DFT results

transition-state theory on rev-vdW-DF2//r2SCAN+rVV10 gives the reaction F* + HfCl4 → Cl* + HfFCl3 at a full inhibitor layer of (dimethylamino)trimethylsilane (bound by SiMe3(NMe2) → SiMe3(NMe2)*; 0.9 per nm²) on non-crystalline Al2O3 with an areal fluorine density of 7.2 atoms nm⁻² (10 Pa gas pressure, 1.11 nm² cell) (remark: not checked against measurements; from a constrained structure, not a true saddle; one patch of a glass that a learned potential made; the slab has a lower form; with estimated vibrations) a log10(r_net / s⁻¹) per site at 150 °C, competing reactions neglected of 3.8, a log10(r_net / s⁻¹) per site at 250 °C, competing reactions neglected of 3.2 and a log10(r_net / s⁻¹) per site at 350 °C, competing reactions neglected of 2.7.
transition-state theory on ωB97M-V//r2SCAN+rVV10 gives the reaction O-H* + InMe3 → O-InMe2* + CH4 (InMe3 = trimethylindium) at a full inhibitor layer of aniline (bound by aniline + OH* → C6H6N* + H2O; 4.2 per nm²) on a-HfO2 (6.7 OH/nm²) (10 Pa gas pressure, 1.19 nm² cell) (remark: not checked against measurements; one patch of a glass that a learned potential made; with estimated vibrations) an Ea(from adsorbed state, 250 °C) in the Arrhenius rate law of 1.45 eV, a log10 k_fwd (k_fwd in s⁻¹, adsorbed reactant) at 250 °C of -4.8, a log10 of the backward rate constant (s⁻¹) at 250 °C of -8.7 and a log10 of the reaction probability at 250 °C of -15.3.